monoclinic HgPb2S3 [C2/m] was studied in r²SCAN+rVV10, where its computed direct band gap equals 1.23 eV and its computed E_gap with SO coupling equals 0.43 eV.
tetragonal AuPt2Sc2 [P4/mbm] was studied in r2SCAN, where its ⟨q_Bader⟩(Sc) equals 1.71 e, its ⟨q_Bader⟩(Pt) equals -1.39 e and its ⟨q_Bader⟩(Au) equals -0.64 e.
In the lab, MoSe2 (P63/mmc) shows an electron mass of 0.8 m_e (monolayer). Within r²SCAN+rVV10, 3R-molybdenum diselenide [R3m] is found to have an in-plane electron effective mass m*_ab of 0.73 m0 and an effective electron mass in the c direction of 0.58 m0.
orthorhombic IrCo3 [Imm2] was studied in r2SCAN, where its m(Ir) equals 0.56 μB.